## Y₈C₃O [R3̄m]
anisotropic Eliashberg theory in r2SCAN results
r2SCAN superconducting critical temperature from the anisotropic Eliashberg equations with any spin–orbit coupling (SOC) correction applied: 0.0 K

## Y₂ZrN₃ [Immm]
anisotropic Eliashberg theory in r2SCAN results
r2SCAN superconducting critical temperature from the anisotropic Eliashberg equations with any spin–orbit coupling (SOC) correction applied: 1.0 K

## BaAg₄Ge₂ [Cmmm]
anisotropic Eliashberg theory in r2SCAN results
r2SCAN superconducting critical temperature from the anisotropic Eliashberg equations with any spin–orbit coupling (SOC) correction applied: 1.3 K

## BaNi₂P₂ [I4/mmm]
anisotropic Eliashberg theory in r2SCAN results
r2SCAN superconducting critical temperature from the anisotropic Eliashberg equations with any spin–orbit coupling (SOC) correction applied: 3.7 K